Computed values

* Si: silicon with 1 C and 1 P added, and 3 Si removed, in charge state +1, structure b3ab78: PBEsol energy relative to the starting structure -0.28 eV
* HfO2: monoclinic HfO2 with 2 Ti and 2 H added, and 2 Hf removed, structure 10733d: r2SCAN energy relative to the starting structure -1.63 eV